DFT results

FeNiSn [F-43m, no. 216]; DFT-PBEsol (remark: without LO-TO splitting); maximum zone-center phonon frequency (no LO-TO splitting): 243 cm⁻¹
HgMg3Se4 [Pmm2, no. 25]; DFT (r2SCAN) (remark: without LO-TO splitting); maximum zone-center phonon frequency (no LO-TO splitting): 311 cm⁻¹
NiPtRu4 [Pm, no. 6]; MACE-MPA-0 (machine-learned potential) (remark: without LO-TO splitting); maximum zone-center phonon frequency (no LO-TO splitting): 212 cm⁻¹
AlLu2O6Sc [C2/m, no. 12], +1.5% uniaxial strain along [010]; DFT-PBEsol (remark: without LO-TO splitting); maximum zone-center phonon frequency (no LO-TO splitting): 708 cm⁻¹
CoIn8 [P-62m, no. 189]; PET-OMat-S (machine-learned potential) (remark: without LO-TO splitting); maximum zone-center phonon frequency (no LO-TO splitting): 154 cm⁻¹
F6MoSr [R-3, no. 148]; CHGNet 0.3.0 (machine-learned potential) (remark: without LO-TO splitting); maximum zone-center phonon frequency (no LO-TO splitting): 669 cm⁻¹
AlF14In2Sc3 [Imm2, no. 44]; PET-MAD-S 1.6 (machine-learned potential) (remark: without LO-TO splitting); maximum zone-center phonon frequency (no LO-TO splitting): 628 cm⁻¹
CuMg2Zr [I4/mmm, no. 139]; EAM (force field) (remark: without LO-TO splitting); maximum zone-center phonon frequency (no LO-TO splitting): 325 cm⁻¹
Ba2HfO4 [I4/mmm, no. 139]; DFT-PBEsol (remark: without LO-TO splitting); maximum zone-center phonon frequency (no LO-TO splitting): 546 cm⁻¹
HgPb2Te6Zn3 [C2/m, no. 12]; PET-OMAD-S (machine-learned potential) (remark: without LO-TO splitting); maximum zone-center phonon frequency (no LO-TO splitting): 130 cm⁻¹
SSe2TeZn4 [I-42m, no. 121]; PET-MAD-S 1.6 (machine-learned potential) (remark: without LO-TO splitting); maximum zone-center phonon frequency (no LO-TO splitting): 288 cm⁻¹
cesium hexafluorostannate(IV) [Fm-3m, no. 225]; PET-MAD-S 1.6+D3(BJ) (machine-learned potential) (remark: without LO-TO splitting); maximum zone-center phonon frequency (no LO-TO splitting): 552 cm⁻¹
Ta2Ir3Co3 [P-6m2]; PET-OMat-S (machine-learned potential) (remark: without LO-TO splitting); maximum zone-center phonon frequency (no LO-TO splitting): 236 cm⁻¹
C10H24N2NiO6 [C2, no. 5], at 2 GPa; r²SCAN+rVV10 (remark: without LO-TO splitting); maximum zone-center phonon frequency (no LO-TO splitting): 3541 cm⁻¹
FLiO2Se [P21/m, no. 11]; SevenNet-0 (machine-learned potential) (remark: doubtful: it relaxed to a cell whose proportions differ from the given one's by over 8%; without LO-TO splitting); maximum zone-center phonon frequency (no LO-TO splitting): 819 cm⁻¹
MgGeTeO6 [P312]; SevenNet-l3i5 (machine-learned potential) (remark: without LO-TO splitting); maximum zone-center phonon frequency (no LO-TO splitting): 670 cm⁻¹